DFT results

| Compound | Space group | System | Theory | Frequency of the lowest Γ-point optical mode (negative values denote imaginary frequencies) [1/cm] |
|---|---|---|---|---|
| trigonal MgCdSTe | P3m1 | +2% isotropic strain within the (0001) plane | PET-OMAD-S (machine-learned potential) | 38.60 |